Simulation summary

r²SCAN gives Nb<sub>4</sub>W<sub>2</sub>Mo<sub>3</sub> (I4/mmm) a formation energy of -0.11 eV/atom.

r²SCAN gives CrCu<sub>48</sub>Sn<sub>15</sub> (Fmm2) a formation energy of 0.04 eV/atom.